DFT results

r2SCAN+rVV10 predicts that the reaction Hf-O-H* + ZrCl4 → Hf-O-ZrCl3* + HCl (next cycle's ligand exchange; following O-H* + HfCl4 → O-HfCl3* + HCl and then O-HfCl3* + H2O → O-HfCl2(OH)* + HCl and then O-HfCl2(OH)* + H2O → O-HfCl(OH)2* + HCl and then O-HfCl(OH)2* + H2O → O-Hf(OH)3* + HCl; the grafted Hf is bonded to one O and one OH of the surface) on α-cristobalite SiO2(101) with 4.9 single silanols per nm² (1.63 nm² cell) has a length of the new Zr-O bond in the product of 1.89 Å.